First-principles data

Task: estimate the PBEsol result for KAg2AsO4 (1 0 0) in I-42m, No. 121 (8.8 Å thick layer).
Answer: surface energy 0.30 J/m²

Q: What does r2SCAN give for potassium rubidium tin oxide (KRbSn2O3) in R-3m, No. 166?
A: The electron effective mass is 0.30 electron masses.

Task: estimate the PBEsol result for Al substituting for Fe in L10 NiFe in P4/mmm (1 in 16).
Answer: density of states within about 0.4 eV of the Fermi level 0.783 states/eV per atom, spin polarisation near the Fermi level -30.78 %, net spin moment of the cell 47.57 μB and largest spin moment on one atom 2.562 μB

Task: estimate the PBEsol result for Fe2AsI (11-20) in P-6m2, No. 187 (3.7 Å thick layer).
Answer: magnetic moment 1.22 μB per atom

Task: estimate the WC result for aluminum indium oxide (AlInO3) in R3c, No. 161.
Answer: hole mass (harmonic mean over directions) 2.638 m_e

Task: estimate the MACE-MPA-0 (machine-learned potential) result for SnS2 in I-42d.
Answer: volume 29.7 Å³ per atom

Task: estimate the PBEsol result for the (1 0 0) face of BaAl4 intermetallic in I4/mmm, No. 139 (4.6 Å thick layer).
Answer: work function 2.99 eV

Task: estimate the PBE0@PBE result for a (101)-oriented film of GeO2 (thickness ~7 Å, Se replacing the outermost O atoms).
Answer: computed smallest direct gap 2.135 eV

Task: estimate the r2SCAN result for a Zn(In) center in a sheet of indium gallium selenide (InGa3Se4) (1 of 4 replaced).
Answer: substitution energy 0.77 eV

Task: estimate the PBEsol result for the (11-20) face of AgAl intermetallic in R-3m, No. 166 (10.2 Å thick layer).
Answer: work function 4.34 eV

Task: estimate the RPBE result for titanium aluminum oxide (Ti3AlO6) in R3, No. 146 (remark: doubtful: it includes the strain energy of another functional's geometry).
Answer: formation energy -2.65 eV per atom

Task: estimate the PBE result for an ultrathin sheet of indium gallium sulfide (InGaS2).
Answer: ionization energy 6.34 eV

Q: What does PET-MAD-S 1.6 (machine-learned potential) give for a neutral Pt(Zr) center in zirconium platinum silicide (ZrPtSi2) in Pmc2_1, No. 26 (32-atom simulation cell, with respect to the elemental phases)?
A: The formation energy is 0.13 eV.

Task: estimate the LDA result for a neutral Se(Te) center in Sc2SeTe2 in P-6m2, No. 187 (35-atom simulation cell, with respect to the elemental phases) (remark: doubtful: it includes the strain energy of another functional's geometry).
Answer: formation energy -0.34 eV

Q: What does r2SCAN give for beryllium aluminum boride (BeAlB) in F-43m, No. 216?
A: The computed band gap is 0.00 eV.

Q: What does PBEsol give for a neutral Ru-on-Al antisite in RuCuAl4 in P4/mmm (24-atom cell)?
A: The mean outward shift of the defect site's first shell of neighbours is -0.164 Å and the largest shift of a host atom is 0.561 Å.

Q: What does PBEsol give for MgHg2S2Se (11-20) in P3m1, No. 156 (8.4 Å thick layer)?
A: The ionization energy is 5.75 eV.

Q: What does vdW-DF-cx give for K2BiPb3 in R-3m (remark: doubtful: the k-mesh, or the interpolation on it, may be too coarse)?
A: The density of states within about 0.4 eV of the Fermi level is 0.431 states/eV per atom and the energy of mixing from KBi2 and KPb2 in the Fd-3m structure is -5.220 meV/atom.

Q: What does r2SCAN give for a Ga(Sn) center (next to 2 C and 2 Ge) in SnSi2CGe2 in P1, No. 1 (1 of 6 replaced)?
A: The density of states within about 0.4 eV of the Fermi level is 0.107 states/eV per atom.

Task: estimate the HSE06@PBE result for alpha-Ga2O3 (0001) (6.7 Å thick layer).
Answer: electron affinity 3.61 eV
As measured, Ga2O3 (C2/m) has an electron affinity of 4 eV.

Task: estimate the PBE+D3(BJ) result for a neutral N(P) center in GaAlNP in R3m, No. 160 (calculated in a cell of 52 atoms).
Answer: density of states within about 0.4 eV of the Fermi level 0.146 states/eV per atom

Q: What does r2SCAN give for the (10-10) surface of MoAl5 in P6322 (12.8 Å film) (remark: doubtful: it includes the strain energy of another functional's geometry)?
A: The surface energy is 2.07 J/m².

Q: What does PBEsol give for B1 ScP (1 1 0) (3.7 Å thick layer)?
A: The mean distance to the nearest neighbour is 2.486 Å, the distance between the film's outermost nuclei is 2.061 Å and the shortest distance between two atoms is 2.486 Å.

Q: What does HSE06 give for a Sb(S) center in a sheet of indium sulfide (InS) (12.5% Sb substitution) (remark: doubtful: the step to a band edge, which was taken from another method's bands, may not hold here)?
A: The computed gap between filled and empty levels is 0.019 eV.